Compound, Symmetry, System, Functional, Remark, Result
tetragonal BiIn2Sb, "P-4m2, no. 115", -, SevenNet-0+D3(BJ) (machine-learned potential), -, Voigt–Reuss–Hill shear modulus 10.44 GPa; Young's modulus E in the Hill approximation 28.75 GPa; elastic stiffness coefficient c11 53.40 GPa; elastic stiffness coefficient c12 28.15 GPa; elastic stiffness coefficient c13 34.09 GPa; elastic stiffness coefficient c33 50.86 GPa
trigonal Pb3S2Te, "P-3m1, no. 164", P3m1 order with 17% unlike pairs, DFT (LDA), doubtful: it includes the strain energy of another functional's geometry, ΔE_f -0.5 eV atom⁻¹
Cu6Ga, R-3m, -, BEEF-vdW, -, volume 13 Å³ per atom
cubic AgBC4N4 (silver tetracyanoborate), "P-43m, no. 215", -, HSE06+BSE, -, binding energy of the lowest zero-momentum exciton 1.888 eV; spectral position of the lowest-energy bright exciton 4.371 eV; strong-absorption edge at α = 10 × 10⁴ cm⁻¹ 4.220 eV; 589 nm reflectivity 6.131 %; real part of the complex refractive index at 589 nm 1.658